formula & space group & system & method & lowest zone-center optical phonon frequency (negative if imaginary) [cm⁻¹] \\
\hline
YCaSeS & #160 & under +1.2% shear between [0001] and [1-100] & GGA-PBEsol & 155.1 \\
Sc2C & #164 & (0001) plane strained biaxially by +1% & HSE & 201.1 \\